Computed values

[r²SCAN] SrCaPd2As2 (P-3m1): magnitude of the Ca quadrupole coupling constant = 0.457 MHz, highest NQR transition frequency for Ca = 0.098 MHz, Vzz(As) = -9.04 ×10²¹ V/m², arsenic electric field gradient (EFG) asymmetry parameter = 0.00, magnitude of the As quadrupole coupling constant = 68.0 MHz, highest NQR transition frequency for As = 34.0 MHz
[r2SCAN+U] cubic double perovskite La2CoFeO6: magnitude of the O quadrupole coupling constant = 3.78 MHz, highest NQR transition frequency for O = 1.13 MHz
[r²SCAN] SrMnTa2N4 (No. 63): magnitude of the Mn quadrupole coupling constant = 23.8 MHz, highest NQR transition frequency for Mn = 6.81 MHz, Vzz(Ta) = -14.3 ×10²¹ V/m², tantalum electric field gradient (EFG) asymmetry parameter = 0.14, magnitude of the Ta quadrupole coupling constant = 1097 MHz, highest NQR transition frequency for Ta = 235 MHz
[r2SCAN+rVV10] Fr2CdBr2Cl2 (No. 139): magnitude of the Br quadrupole coupling constant = 131 MHz, highest NQR transition frequency for Br = 65.3 MHz, Vzz(Cl) = 11.3 ×10²¹ V/m², chlorine electric field gradient (EFG) asymmetry parameter = 0.11, magnitude of the Cl quadrupole coupling constant = 22.2 MHz, highest NQR transition frequency for Cl = 11.1 MHz
[r2SCAN+rVV10] Ba2Ag2SbP (P-6m2): magnitude of the Sb quadrupole coupling constant = 125 MHz, highest NQR transition frequency for Sb = 37.5 MHz, Vzz(P) = -6.02 ×10²¹ V/m², phosphorus electric field gradient (EFG) asymmetry parameter = 0.00
[r²SCAN] TiNi2Cu2 (No. 71): magnitude of the Ni quadrupole coupling constant = 20.2 MHz, highest NQR transition frequency for Ni = 10.1 MHz, Vzz(Cu) = 0.95 ×10²¹ V/m², copper electric field gradient (EFG) asymmetry parameter = 0.11, magnitude of the Cu quadrupole coupling constant = 5.06 MHz, highest NQR transition frequency for Cu = 2.54 MHz
[r2SCAN+rVV10] BaGa2Te2S2 (No. 66): magnitude of the S quadrupole coupling constant = 15.9 MHz, highest NQR transition frequency for S = 8.22 MHz
[r²SCAN] ScPtGaAl (No. 36): magnitude of the Ga quadrupole coupling constant = 11.2 MHz, highest NQR transition frequency for Ga = 5.70 MHz, Vzz(Al) = 1.68 ×10²¹ V/m², aluminum electric field gradient (EFG) asymmetry parameter = 0.12, magnitude of the Al quadrupole coupling constant = 5.96 MHz, highest NQR transition frequency for Al = 1.78 MHz